the gas-phase dissociative electron attachment e⁻ + BF3(PMe3) → BF2(PMe3) + F⁻ was studied in B2GP-PLYP-D3(BJ)//ωB97X-D3(BJ) (remark: not checked against measurements), where its thermochemical threshold Eth(0 K) equals 3.56 eV.
the gas-phase ion-pair formation e⁻ + MoF3(NH2) → MoF2(NH2)⁺ + F⁻ + e⁻ was studied in B2GP-PLYP-D3(BJ)//ωB97X-D3(BJ) (remark: not checked against measurements), where its thermochemical threshold Eth(0 K) equals 9.62 eV.
Within ωB97M-V//ωB97X-D3(BJ), the GaCl2⁻ + GeH3⁺ ion-pair channel of gas-phase Ga(GeH3)Cl2 under electron impact (remark: not checked against measurements) is found to have a thermochemical threshold Eth(0 K) of 7.57 eV.
the gas-phase electron-impact dissociative ionization WO2(OH) + e⁻ → O⁺ + WO(OH) + 2e⁻ was studied in PBE0-D3(BJ)//ωB97X-D3(BJ) (remark: not checked against measurements), where its thermochemical threshold Eth(0 K) equals 20.87 eV.
Within PBE0-D3(BJ)//ωB97X-D3(BJ), the fragmentation of gaseous Ni(CO)(PF3) into Ni(CO) and PF3⁻ upon electron capture (remark: not checked against measurements) is found to have a thermochemical threshold Eth(0 K) of 1.86 eV.
Within ωB97M-V//ωB97X-D3(BJ), the loss of H⁻ from FSO3H on gas-phase electron attachment to leave neutral OSFO2 (parent molecule: fluorosulfonic acid) (remark: not checked against measurements) is found to have a thermochemical threshold Eth(0 K) of 3.93 eV.
Within B2GP-PLYP-D3(BJ)//ωB97X-D3(BJ), the capture of a free electron by vapor-phase Sr(O2CH)2 with dissociation to Sr(O2CH)⁻ + O2CH (remark: not checked against measurements) is found to have a thermochemical threshold Eth(0 K) of 5.00 eV.
the loss of Br⁻ from SnF2Br2 on gas-phase electron attachment to leave neutral SnF2Br was studied in CCSD(T)//ωB97X-D3(BJ) (remark: not checked against measurements), where its thermochemical threshold Eth(0 K) equals -0.20 eV.
the gas-phase dissociative electron attachment e⁻ + RuMeF → RuMe + F⁻ was studied in ωB97M-V//ωB97X-D3(BJ) (remark: not checked against measurements), where its thermochemical threshold Eth(0 K) equals 1.21 eV.
Within B2GP-PLYP-D3(BJ)//ωB97X-D3(BJ), the capture of a free electron by vapor-phase Fe(C2H4)(CO)3 with dissociation to Fe(CO)3⁻ + C2H4 (remark: not checked against measurements; a ground state's spin is unsure; spin-contaminated) is found to have a thermochemical threshold Eth(0 K) of -0.64 eV.
Within CCSD(T)//ωB97X-D3(BJ), the gas-phase dissociative ionization e⁻ + Si(vinyl)2 → Si(vinyl)⁺ + C2H3 + 2 e⁻ (remark: not checked against measurements) is found to have a thermochemical threshold Eth(0 K) of 10.44 eV.
Within B2GP-PLYP-D3(BJ)//ωB97X-D3(BJ), the gas-phase ion-pair formation e⁻ + Al(SiMe3)Cl2 → Al(SiMe3)Cl⁺ (rearranged) + Cl⁻ + e⁻ (remark: not checked against measurements) is found to have a thermochemical threshold Eth(0 K) of 7.37 eV.